Formula  Space group  System  Functional  Energy of substitution [eV]
trigonal Al2BP2As  P3m1, no. 156  Si substitutional on Al (site 4 of 4), 1 of 16 replaced  MACE-MPA-0 (machine-learned potential)  0.54
V6RhCo  Pm-3  Ir substituting for Co, 1 in 4  PET-OMat-S (machine-learned potential)  -1.32